Mo3Ga(111) (Pm-3n)/SrSn2As2(0001) (R-3m) interface
functional: r2SCAN+rVV10
work per unit area to separate the interface into two free surfaces: 2.18 J/m^2
minimum interfacial distance: 2.71 angstrom
interfacial contact potential: 0.30 eV

zirconium dodecaboride (100) (Fm-3m)/strontium oxide (100) (Fm-3m) interface
functional: r2SCAN+rVV10
remark: this method failed a lab check: work of separation
work per unit area to separate the interface into two free surfaces: 2.16 J/m^2

HZO(10-2) (P21) [ferroelectric hafnia (210)]/gallium nitride (11-20) (P63mc) interface
functional: r2SCAN+rVV10
work per unit area to separate the interface into two free surfaces: 1.63 J/m^2
minimum interfacial distance: 1.91 angstrom
interfacial dipole shift: -0.36 eV

scandium arsenide (100) (Fm-3m)/calcium monophosphide (10-10) (P-62m) interface
functional: r2SCAN+rVV10
remark: this method failed a lab check: work of separation
work per unit area to separate the interface into two free surfaces: 1.22 J/m^2

P-6m2 LiPd(0001) on P21/c Mg3P2O8(011)
functional: r2SCAN+rVV10 with HSE06 band edges
remark: this method failed a lab check: a barrier's change between two metals on one substrate
Schottky barrier to the conduction band: 1.62 eV
Schottky barrier to the valence band: 5.63 eV

ruthenium(0001) (P63/mmc)/CoPt(101) (P4/mmm) interface
functional: r2SCAN+rVV10
work per unit area to separate the interface into two free surfaces: 4.96 J/m^2
minimum interfacial distance: 2.64 angstrom
interfacial contact potential: 0.07 eV

1L-BiOCl on a titanium nitride (100) electrode
functional: r2SCAN+rVV10 with HSE06 band edges
remark: this method failed a lab check: a barrier's change between two contacts, against spectra
Schottky barrier to the valence band: 4.122 eV

lanthanum indate (100) (Pnma)/silicon disulfide (010) (Ibam) interface
functional: r2SCAN+rVV10
work per unit area to separate the interface into two free surfaces: 0.32 J/m^2
minimum interfacial distance: 2.93 angstrom
interfacial dipole shift: 0.29 eV

Se in place of Si at the interface of WSi2(110) on Si(111), 1.95×10¹⁴ per cm²
functional: HSE
remark: the contact is strongly strained; a lone dopant may differ; an idealized interface; the same calculation in r2SCAN failed its lab check
energy difference ΔE for Si-site substitution in bulk-like Si, measured from the main interface site: 1.98 eV
E(Si site, 3rd atomic layer of Si) − E(main interface site): 1.37 eV
energy at the substitutional site in the second Si atomic layer relative to the main interface site: 0.00 eV
energy for Si-site substitution in the WSi2 interior with respect to the main interfacial site: 3.31 eV

InGaP2(100) (P-4m2) [zincblende (110)]/silver indium sulfide (110) (I-42d) interface
functional: HSE
remark: not checked against measurements
VBO (InGaP2 − AgInS2): 0.51 eV
CBO (InGaP2 − AgInS2): 0.85 eV

crystalline Hf3Ta on amorphous Al2O3 with 7 O/nm² between them
functional: r²SCAN
remark: a learned potential made the glass; this method failed its lab check
effective work function: 3.673 eV

Pt2Ga3 on GaN(10-10)
functional: r²SCAN
interfacial energy: 1.18 J/m^2

Pm-3m LiTl(110) on Fd-3m La2Hf2O7(110)
functional: r2SCAN+rVV10
minimum interfacial distance: 1.85 angstrom
interfacial dipole shift: 1.16 eV

Au(001) on ZrO2(101) (tetragonal zirconia structure)
functional: r2SCAN+rVV10
interfacial distance: 2.08 angstrom

zirconia(100) (P42/nmc)/potassium chloride (110) (Fm-3m) interface
functional: r2SCAN+rVV10
work per unit area to separate the interface into two free surfaces: 0.83 J/m^2
minimum interfacial distance: 2.54 angstrom
interfacial dipole shift: 0.68 eV

alumina(0001) (R-3c)/iron(111) (Im-3m) interface
functional: r2SCAN+rVV10
remark: an idealized interface; this method failed its lab check
inverse interface capacitance 1/C_i (ions frozen): 0.6 m²/F
interface contribution to EOT (frozen ions): 0.2 angstrom

alumina(100) (C2/m) covered by iron(II,III) oxide (100) (Fd-3m)
functional: r2SCAN+rVV10 with HSE06 band edges
remark: this method failed a lab check: a barrier's change between two metals on one substrate
Schottky barrier to the conduction band: 2.35 eV
Schottky barrier to the valence band: 4.29 eV

InGaP2 channel with an amorphous Al0.6P0.4O1.9 dielectric
functional: r2SCAN with hybrid band edges
remark: a learned potential made the glass; this method failed its lab check
conduction band offset (Al0.6P0.4O1.9 relative to InGaP2): 3.398 eV
valence band offset (hole barrier): 3.482 eV

amorphous B2O3 on monolayer WSe2
functional: r²SCAN
remark: a learned potential made the glass; this method failed its lab check
density of the dielectric: 1.553 g cm⁻³
ε_inf (insulator): 1.930

YSb on AlN(000-1)
functional: r2SCAN with HSE06 band edges
remark: this method failed its lab check
Schottky barrier to the conduction band: 1.95 eV
Schottky barrier to the valence band: 3.66 eV

1L-MoSSe (S side down) on an iridium(100) electrode
functional: r2SCAN+rVV10
W_ad (unrelaxed): 1.945 J/m^2
interlayer distance: 2.201 angstrom
contact work function: 5.746 eV
vacuum level (VL) shift due to the added sheet: -1.393 eV

V2MoO8(010) (Cmm2) covered by Zr5Al3C(0001) (P63/mcm)
functional: r2SCAN+rVV10 with HSE06 band edges
remark: this method failed a lab check: a barrier's change between two metals on one substrate
Schottky barrier to the conduction band: -0.19 eV
Schottky barrier to the valence band: 2.14 eV

amorphous-SiO2/mostly crystalline HfO2 interface with an oxide layer of V and Zr in a 75:25 ratio
functional: r2SCAN with HSE06's opening
remark: a learned potential made the glass
theoretical band gap E_g of the slab: 3.131 eV

Pd3P/aluminum nitride (000-1) Schottky junction
functional: r²SCAN
interfacial energy: 1.99 J/m^2